{"compound": "sinoite (Si2N2O)", "system": "(010) slab, 11.0 Å film", "method": "HSE06@PBE", "EA [eV]": 2.83}
{"compound": "orthorhombic GeSc2SeTe3", "space_group": "Imm2, orthorhombic", "system": "(100) slab, 8.6 Å film", "method": "HSE06", "EA [eV]": 3.84}
{"compound": "4H-SiC", "system": "(10-10) slab, 10.7 Å film, hydrogen-capped", "method": "PBE+D3", "EA [eV]": 2.45}
{"compound": "rhombohedral AgP2BiSe6", "space_group": "R-3, rhombohedral", "system": "2D sheet, 4 layers", "method": "HSE06@PBE", "EA [eV]": 3.84}
{"compound": "cubic Li2S", "system": "(111) slab, 16.4 Å film", "method": "HSE06@PBE", "EA [eV]": 0.88}
{"compound": "orthorhombic SnSiO4", "space_group": "Cmmm, orthorhombic", "system": "(010) slab, 9.7 Å film", "method": "PBE", "EA [eV]": 5.56}
{"compound": "trigonal ZnSiN2", "space_group": "P3m1, trigonal", "system": "(11-20) slab, 7.6 Å film", "method": "PBEsol+D3(BJ)", "EA [eV]": 4.14}
{"compound": "orthorhombic Ga2BAsSb2", "space_group": "Imm2, orthorhombic", "system": "(100) slab, 4.0 Å film", "method": "LDA", "EA [eV]": 4.01}